Calculated properties

Calculations on Cl₂CoF₂Na₂ [C2/m, #12] with r²SCAN+U yield a heat of formation of -2.18 eV atom⁻¹.
With DFT (r2SCAN), we obtain for Li₂O₄Os [P-1, #2] a heat of formation of -1.63 eV atom⁻¹.
With DFT (r2SCAN), we obtain for NiS₈V₅ [F-43m, #216] a heat of formation of -1.09 eV atom⁻¹.
With DFT (r2SCAN), we obtain for NiPd₃ [Cmcm, #63] a heat of formation of 0.01 eV atom⁻¹.
With DFT (r2SCAN), we obtain for Ba2Cu(AsO4)2 [P-1] a heat of formation of -2.02 eV atom⁻¹.
With r²SCAN+rVV10, we obtain for CmSbSe [P4/nmm] a heat of formation of -1.50 eV atom⁻¹.
Calculations on C₇H₁₃IO₅ [C2, #5] with r²SCAN+rVV10 yield a heat of formation of -0.44 eV atom⁻¹.
With r²SCAN+rVV10, we obtain for Ba₂SbSnTe₅ [Cmc2₁, #36] a heat of formation of -1.02 eV atom⁻¹.
Calculations on C₇H₁₅NO₄ [P2₁, #4] with r²SCAN+rVV10 yield a heat of formation of -0.44 eV atom⁻¹.
Calculations on Bi₂Mg₆N [Fm-3m, #225] with DFT (r2SCAN) yield a heat of formation of -0.36 eV atom⁻¹.
With DFT (r2SCAN), we obtain for CaFeY₃ [Pm-3m, #221] a heat of formation of 0.17 eV atom⁻¹.
With DFT (r2SCAN), we obtain for CrRh4Al3 [Pmmm] a heat of formation of -0.91 eV atom⁻¹.
Calculations on Ag₃AlSr₂ [Cm, #8] with DFT (r2SCAN) yield a heat of formation of -0.27 eV atom⁻¹.
Calculations on Bi₂CsInRb₂ [Ibam, #72] with r²SCAN+rVV10 yield a heat of formation of -0.49 eV atom⁻¹.
With DFT (r2SCAN), we obtain for AlFe₁₄V [Cmmm, #65] a heat of formation of -0.08 eV atom⁻¹.
With DFT (r2SCAN), we obtain for Au₄Bi₃Ga₂ [C2/m, #12] a heat of formation of -0.04 eV atom⁻¹.
With DFT (r2SCAN), we obtain for MoPt₂Ti₅ [I4/mmm, #139] a heat of formation of -0.60 eV atom⁻¹.
Calculations on Ru₆SnTa₅ [P2/m, #10] with DFT (r2SCAN) yield a heat of formation of -0.37 eV atom⁻¹.
Calculations on Rb2AgPu3O12 [R-3m] with r²SCAN+U yield a heat of formation of -2.10 eV atom⁻¹.
Calculations on Al₅Ni₄Y₂ [Fmmm, #69] with DFT (r2SCAN) yield a heat of formation of -0.58 eV atom⁻¹.
Calculations on As₄GeSr₃ [Pnma, #62] with r²SCAN+rVV10 yield a heat of formation of -0.99 eV atom⁻¹.
Calculations on AsO₆VZn [P-31c, #163] with DFT (r2SCAN) yield a heat of formation of -1.79 eV atom⁻¹.
With DFT (r2SCAN), we obtain for ZrTiSb [I4/mmm] a heat of formation of -0.73 eV atom⁻¹.
With DFT (r2SCAN), we obtain for Nb6NiRu [I4/mmm] a heat of formation of -0.09 eV atom⁻¹.
Calculations on Li3ScPu2Te6 [C2/m] with r²SCAN+rVV10 yield a heat of formation of -1.33 eV atom⁻¹.
Calculations on Cs2YNpSe4 [P2/m] with r²SCAN+rVV10 yield a heat of formation of -1.92 eV atom⁻¹.
Calculations on RbMgAcCl6 [P-31c] with r²SCAN+rVV10 yield a heat of formation of -2.49 eV atom⁻¹.
Calculations on Mg2GeBi [R3m] with r²SCAN+rVV10 yield a heat of formation of -0.17 eV atom⁻¹.
Calculations on Ba₂BiLaO₆ [P2₁/c, #14] with DFT (r2SCAN) yield a heat of formation of -2.60 eV atom⁻¹.
With r²SCAN+rVV10, we obtain for GeSe₄Sr₂ [P2₁, #4] a heat of formation of -1.51 eV atom⁻¹.
With r²SCAN+U, we obtain for SrBe2MnF8 [C2/m] a heat of formation of -3.55 eV atom⁻¹.
With DFT (r2SCAN), we obtain for Cu₃Ga₂Y₂ [C2/m, #12] a heat of formation of -0.44 eV atom⁻¹.